Calculated properties

crystal & space group & theory & optical birefringence from the HSE06 hybrid functional & n_HSE06 \\
\hline
Ga2GeO4 & Ama2 & HSE06, on the structure from r2SCAN, of the electrons alone, at long wavelengths & 0.097 & 1.841 \\
Br3CsZn & Pnma & HSE06, on the structure from r2SCAN+rVV10, of the electrons alone, at long wavelengths & 0.063 & 1.752 \\